Computed values

1. low-density amorphous structure of InGaZnO₄ at 5.53 grams per cubic centimetre, In atom (neighbours O at 2.06, 2.06, 2.09, 2.18 and 2.23 Å; nearest metal Zn at 2.89 Å; 3.54 Å from the defect) at an O vacancy holding one H (charge 0; as H on metal; the missing O was bonded to 1 In and 2 Ga; nearest metals Ga at 1.6 Å, In at 2.1 Å, Ga at 2.4 Å, In at 3.5 Å and Zn at 3.5 Å): LAK on r2SCAN geometries (remark: not checked against measurements; a learned potential made the glass; the isotropic part lacks core polarization; this form is never the stable one in HSE06) isotropic hyperfine interaction with the indium-115 nucleus 35.5 MHz, principal value of A(¹¹⁵In) with the smallest magnitude 29.4 MHz, principal value of A(¹¹⁵In) with the second-largest magnitude 30.0 MHz, A_max(¹¹⁵In) (hyperfine principal value of largest magnitude) 47.2 MHz